Computed values

| Compound | Symmetry | System | Method | Result |
|---|---|---|---|---|
| trigonal Al5InP2As4 | P3m1, No. 156 | uniaxial strain ∥ [1-100]: +2%, transverse dimensions constant | HSE06 | mean distance to the nearest neighbour 2.450 Å; shortest distance from In to its first shell of neighbours 2.561 Å; longest distance from In to its first shell of neighbours 2.568 Å |
| Mn3B4 | Immm | +2% biaxial strain in the (010) plane, other dimensions held | PBEsol | mean distance to the nearest neighbour 1.932 Å; shortest distance from B to its first shell of neighbours 1.729 Å; longest distance from B to its first shell of neighbours 1.766 Å |
| rhombohedral Co4As4Te3Se | R3, No. 146 | same cell size and shape as Ir4As4Te3Se | HSE06 | mean distance to the nearest neighbour 2.508 Å; mean distance from the Co site to its 6 nearest neighbours 2.543 Å |
| tetragonal Ni5Ag4 | I4/mmm, No. 139 | same cell size and shape as Pd5Ag4 | r2SCAN | mean distance to the nearest neighbour 2.554 Å; mean distance from the Ni site to its 12 nearest neighbours 2.781 Å |
| Cs2H2Te | C2/c | +2% biaxial strain in the (010) plane, other dimensions held | HSE06 | mean distance to the nearest neighbour 2.560 Å; shortest distance from Cs to its first shell of neighbours 3.703 Å; longest distance from Cs to its first shell of neighbours 4.671 Å |
| CaSnSb2O8 | C2/m | on the lattice of SrSnSb2O8 | r2SCAN | mean distance to the nearest neighbour 1.941 Å; mean distance from the Ca site to its 6 nearest neighbours 2.500 Å |
| Sr2CuO3 | Immm | +3% biaxial strain in the (100) plane, other dimensions held | r2SCAN | mean distance to the nearest neighbour 2.183 Å; shortest distance from Sr to its first shell of neighbours 2.583 Å; longest distance from Sr to its first shell of neighbours 2.683 Å |
| rhombohedral NpNi2 | R-3m, No. 166 | uniaxial strain ∥ [0001]: +1.5%, transverse dimensions constant | PBEsol | mean distance to the nearest neighbour 2.578 Å; shortest distance from Ni to its first shell of neighbours 2.433 Å; longest distance from Ni to its first shell of neighbours 2.486 Å |
| Ca2CoZnO6 | C2/m | on the lattice of Ca2IrZnO6 | r2SCAN | mean distance to the nearest neighbour 1.996 Å; mean distance from the Co site to its 6 nearest neighbours 1.876 Å |
| 1T-PdTe2 | - | +0.75% shear, axes [0001] and [1-100] | r2SCAN | mean distance to the nearest neighbour 2.715 Å; shortest distance from Te to its first shell of neighbours 2.715 Å; longest distance from Te to its first shell of neighbours 2.721 Å |
| K2TaAlO6 | Fm-3m | -4.5% uniaxial strain along [001], other dimensions held | r2SCAN | mean distance to the nearest neighbour 2.040 Å; shortest distance from K to its first shell of neighbours 2.700 Å; longest distance from K to its first shell of neighbours 2.762 Å |
| triclinic C6H8O4 | P1, No. 1 | at p = 3 GPa | r2SCAN+D3(BJ) | mean distance to the nearest neighbour 1.092 Å; shortest distance from O to its first shell of neighbours 0.974 Å; longest distance from O to its first shell of neighbours 1.437 Å |
| rhombohedral NbB2 | R-3m, No. 166 | same cell size and shape as MoB2 | r2SCAN | mean distance to the nearest neighbour 1.923 Å; mean distance from the Nb site to its 10 nearest neighbours 2.341 Å |
| ZrSnS2Se2 | - | 2D sheet, biaxial in-plane strain ε = -1% | r2SCAN | mean distance to the nearest neighbour 2.595 Å; height between the outermost atoms 3.230 Å; shortest distance from S to its first shell of neighbours 2.531 Å; longest distance from S to its first shell of neighbours 2.678 Å |
| rhombohedral Ba2CaRu3O9 | R-3m, No. 166 | same cell size and shape as Ba2SrRu3O9 | r2SCAN | mean distance to the nearest neighbour 2.155 Å; mean distance from the Ca site to its 12 nearest neighbours 2.862 Å |
| trigonal Ti3Ru2Cu | P-3m1, No. 164 | same cell size and shape as Ti3Co2Cu | r2SCAN | mean distance to the nearest neighbour 2.606 Å; mean distance from the Ru site to its 14 nearest neighbours 2.790 Å |
| PdAu2In | P3m1 | -2.25% uniaxial strain along [11-20], other dimensions held | r2SCAN | mean distance to the nearest neighbour 2.767 Å; shortest distance from In to its first shell of neighbours 2.713 Å; longest distance from In to its first shell of neighbours 3.088 Å |
| rhombohedral Sn3SbO4F3 | R3, No. 146 | same cell size and shape as Sn3AsO4F3 | HSE06 | mean distance to the nearest neighbour 1.989 Å; mean distance from the Sb site to its 4 nearest neighbours 1.877 Å |
| rhombohedral Hf2Mn3Fe | R-3m, No. 166 | +2.25% biaxial strain in (10-10), no Poisson relaxation | PBEsol | mean distance to the nearest neighbour 2.577 Å; shortest distance from Hf to its first shell of neighbours 2.838 Å; longest distance from Hf to its first shell of neighbours 3.057 Å |
| orthorhombic Al2SiO5 | Pnnm, No. 58 | +1.8% shear, axes [100] and [001] | r2SCAN | mean distance to the nearest neighbour 1.700 Å; shortest distance from Si to its first shell of neighbours 1.620 Å; longest distance from Si to its first shell of neighbours 1.644 Å |
| tetragonal CuSiP2 | I-42d, No. 122 | uniaxial strain ∥ [100]: -3.6%, transverse dimensions constant | r2SCAN | mean distance to the nearest neighbour 2.226 Å; shortest distance from Si to its first shell of neighbours 2.233 Å; longest distance from Si to its first shell of neighbours 2.239 Å |
| HfZrO4 | Cmmm | +0.75% shear strain between [100] and [001] | HSE06 | mean distance to the nearest neighbour 2.082 Å; shortest distance from O to its first shell of neighbours 2.078 Å; longest distance from O to its first shell of neighbours 2.104 Å |
| trigonal Cd2Mg4S5Se | P3m1, No. 156 | +3% shear, axes [11-20] and [0001] | HSE06 | mean distance to the nearest neighbour 2.484 Å; shortest distance from Se to its first shell of neighbours 2.574 Å; longest distance from Se to its first shell of neighbours 2.605 Å |
| monoclinic Li2PbSnS2Se2 | P2, No. 3 | +1.5% biaxial strain in (001), no Poisson relaxation | HSE06 | mean distance to the nearest neighbour 2.519 Å; shortest distance from S to its first shell of neighbours 2.394 Å; longest distance from S to its first shell of neighbours 2.511 Å |